DFT results

(V_O + H) near the interface of amorphous SiO2 with overlying orthorhombic Hf0.5Zr0.5O2(100), 3.0 Å from interface 1, on the orthorhombic Hf0.5Zr0.5O2 side by r2SCAN (remark: one site in one model; the same calculation in HSE06 missed its lab check) -> (+1/0) charge transition level above the VBM of orthorhombic Hf0.5Zr0.5O2 4.13 eV